Calculated properties

Within DFT-PBEsol, Al1 Ga1 In3 Pt1 in I2₁2₁2₁, #24 is found to have a cell volume per atom of 21.5 A^3/atom.
the Ni8 Pt1(100) surface in I4/mmm, #139 (15.0 Å thick) was studied in DFT (r2SCAN), where its electron work function equals 4.27 eV.